crystal & case & method & remark & absolute IR intensity A per cell (E ∥ surface, both directions summed) [km/mol] \\
\hline
(2×1)-reconstructed Si(100) surface with each dimer capped by one NH$_{2}$ and one H and all NH$_{2}$ on the same side of the row & band of the scissor of NH2 bonded to Si (3 modes per cell) at the reacting site after the step N-H* + MoO2Cl2 → N-MoO2Cl* + HCl, 1.2 nm² per periodic cell & GGA-PBEsol & not checked against measurements; the product may have lower forms; rough, from few k-points & 14 \\